Calculated properties

Formula  Space group  System  Method  Remark  Result
TaV(100)  Cmmm  9.7 Å slab  DFT (PBE)  -  density of states within about 0.2 eV of the Fermi level 1.079 states/eV per atom
NiZnSn$_{2}$(10-10)  P-3m1  3.6 Å slab  DFT (PBEsol)  -  density of states within about 0.2 eV of the Fermi level 0.674 states/eV per atom
3R-NbS$_{2}$  -  isolated sheet, 3L  DFT (PBEsol)  -  density of states within about 0.2 eV of the Fermi level 0.839 states/eV per atom
InSb  -  (100) slab, ~14 Å thick  DFT (PBEsol)  -  density of states within about 0.2 eV of the Fermi level 0.479 states/eV per atom
Ag$_{3}$In(11-20)  P-6m2  6.1 Å slab  r2SCAN+SOC  doubtful  density of states within about 0.2 eV of the Fermi level 0.350 states/eV per atom
Au  Fm-3m  -  DFT (PBE)  -  density of states within about 0.2 eV of the Fermi level 0.285 states/eV per atom; mean Fermi velocity 13.33 10⁵ m/s
Nb$_{3}$Te$_{4}$(0001)  P6$_{3}$/m  3.7 Å slab  DFT (PBE)  -  density of states within about 0.2 eV of the Fermi level 0.675 states/eV per atom
IrNiSi$_{2}$(100)  Pmn2$_{1}$  3.5 Å slab  vdW-DF-C09  -  density of states within about 0.2 eV of the Fermi level 0.711 states/eV per atom
CdSnSb$_{2}$  R3m  -  DFT (PBE)  -  density of states within about 0.2 eV of the Fermi level 0.239 states/eV per atom; mean Fermi velocity 4.322 10⁵ m/s
Sn$_{2}$GeSi  C2/m  -  revPBE  doubtful  density of states within about 0.2 eV of the Fermi level 0.060 states/eV per atom
GeSi$_{4}$C(11-20)  P3m1  5.5 Å slab  DFT (PBEsol)  -  density of states within about 0.2 eV of the Fermi level 0.303 states/eV per atom
TaC  -  (110) slab, approximately 8 Å thick, with Zr on the outermost Ta sites  DFT (PBEsol)  -  density of states within about 0.2 eV of the Fermi level 0.248 states/eV per atom
PtNiGe$_{2}$(010)  Pmc2$_{1}$  12.1 Å slab  DFT (PBE)  -  density of states within about 0.2 eV of the Fermi level 0.526 states/eV per atom
Mo(110)  -  6.7 Å slab  DFT (r2SCAN)  -  density of states within about 0.2 eV of the Fermi level 0.910 states/eV per atom
ScCu$_{2}$N$_{2}$Cl(11-20)  P-6m2  6.3 Å slab  DFT (r2SCAN)  -  density of states within about 0.2 eV of the Fermi level 0.736 states/eV per atom
Ti$_{2}$PBr(11-20)  P-6m2  5.1 Å slab  DFT (PBE)  -  density of states within about 0.2 eV of the Fermi level 0.975 states/eV per atom
CaAlSi  -  (11-20) slab, around 10 Å in thickness, indices relative to the ordered structure's axes, outermost Ca exchanged for Ba  DFT (PBEsol)  -  density of states within about 0.2 eV of the Fermi level 0.488 states/eV per atom
Zr$_{2}$VN$_{3}$(10-10)  P-3m1  10.9 Å slab  DFT (PBEsol)  doubtful  density of states within about 0.2 eV of the Fermi level 0.466 states/eV per atom
PdNiGe$_{2}$(100)  Pmn2$_{1}$  3.5 Å slab  DFT (PBE)  -  density of states within about 0.2 eV of the Fermi level 0.613 states/eV per atom
MnP-type PdSi(100)  Pnma  16.6 Å slab  DFT (PBE)  -  density of states within about 0.2 eV of the Fermi level 0.353 states/eV per atom
WMo(010)  Pmm2  20.0 Å slab  DFT (PBEsol)  -  density of states within about 0.2 eV of the Fermi level 0.643 states/eV per atom
orthorhombic TiNiSi  Pnma  (010) surface, 7.3 Å film  DFT (r2SCAN)  -  density of states within about 0.2 eV of the Fermi level 0.908 states/eV per atom
TcO2  P21/c  (010) surface, 7.1 Å film  revPBE  -  density of states within about 0.2 eV of the Fermi level 0.623 states/eV per atom
PtGe$_{2}$(001)  Pnnm  11.7 Å slab  DFT (PBEsol)  -  density of states within about 0.2 eV of the Fermi level 0.482 states/eV per atom